According to r²SCAN+rVV10, a-SnGeInZnOx (Sn:Ge:In:Zn = 48:20:16:16) (remark: a learned potential made the glass; this method failed its lab check; its conductivities tend to be low) has an Allen–Feldman thermal conductivity κ_AF at T = 600 K of 0.884 W/(m K). At the r²SCAN+rVV10 level, a-SnInAlGaOx (Sn:In:Al:Ga = 29:28:25:18) (remark: a learned potential made the glass; this method failed its lab check; its conductivities tend to be low) shows an Allen–Feldman thermal conductivity κ_AF at T = 100 K of 0.413 W/(m K), an Allen–Feldman thermal conductivity κ_AF at T = 150 K of 0.559 W/(m K), an Allen–Feldman thermal conductivity κ_AF at T = 200 K of 0.663 W/(m K), an Allen–Feldman thermal conductivity κ_AF at T = 250 K of 0.737 W/(m K), an Allen–Feldman thermal conductivity κ_AF at T = 400 K of 0.857 W/(m K) and an Allen–Feldman thermal conductivity κ_AF at T = 500 K of 0.894 W/(m K). According to r²SCAN, a-SiLaAlOx (Si:La:Al = 53:31:16) (remark: a learned potential made the glass) has a DC dielectric constant of 10.715. According to r²SCAN+rVV10, amorphous Si64Ge31P5 oxide (remark: a learned potential made the glass; the cells have voids) has a mean Born charge of Ge of 3.20 e, a mean Born charge of O of -1.60 e, a mean Born charge of P of 3.43 e and a mean Born charge of Si of 3.27 e. According to r²SCAN with HSE06's shift, a-Ge–As–Te (12 at.% Ge, 22 at.% As and 66 at.% Te) (remark: a learned potential made the glass; this method failed a lab check: Tauc gap, between like materials) has a calculated Tauc gap of 0.636 eV. At the r²SCAN with HSE06's shift level, a-BiTeOx (Bi:Te = 69:31) (remark: a learned potential made the glass) shows a calculated Tauc gap of 3.441 eV and an index of refraction at 633 nm of 2.238. At the r²SCAN+rVV10 level, a-Hf-Si-O-N (cation ratio Hf:Si = 74:26, N/(N+O) = 0.11) (remark: a learned potential made the glass) shows a vibrational specific heat (harmonic, T = 500 K) of 0.368 J/(g K) and a vibrational specific heat (harmonic, T = 600 K) of 0.383 J/(g K). According to r²SCAN+rVV10, a-Zr-Si-O-N (cation ratio Zr:Si = 76:24, N/(N+O) = 0.32) (remark: a learned potential made the glass) has a mass density of 4.99 g cm⁻³. According to r²SCAN with HSE06's shift, a-As–Sb–Te (13 at.% As, 28 at.% Sb and 59 at.% Te) (remark: a learned potential made the glass; this method failed a lab check: Tauc gap, between like materials) has a calculated Tauc gap of 0.732 eV. At the HSE06 level, Al_i in a-LaO (atomic ratio La:O = 40:60) (site-averaged) (remark: this method failed its lab check; a learned potential made the glass) shows a (3+/+) CTL above the VBM of 3.92 eV and a (3+/+) CTL below the CBM of 0.80 eV. At the HSE06 level, interstitial O in amorphous Al3O3N (mean over sites) (remark: this method failed its lab check in oxides; a learned potential made the glass) shows a (0/2−) CTL above the VBM of 2.08 eV and a (0/2−) CTL below the CBM of 2.49 eV. At the r²SCAN+rVV10 level, a-Si–C–O–H (15 at.% Si, 51 at.% C, 5 at.% O and 29 at.% H, ρ = 2.197 g/cm³) (remark: a learned potential made the glass; this method failed its lab check; its conductivities tend to be low) shows an Allen–Feldman thermal conductivity κ_AF at T = 600 K of 1.20 W/(m K).